Within r2SCAN, AuCa2CuP2 (P-6m2, hexagonal) is found to have a unit cell dimension a of 4.150 angstrom, a c lattice constant of 7.920 angstrom, a density of 5.659 g/cm³ and a ⟨dNN⟩ of 2.626 angstrom.

Within r2SCAN, Si4C3Ge (P-43m) is found to have a unit cell dimension a of 4.661 angstrom, a density of 3.625 g/cm³, a ⟨dNN⟩ of 1.995 angstrom, a min. Ge–1NN distance of 2.195 angstrom and a longest Ge–X distance (X = first-shell neighbor) of 2.195 angstrom.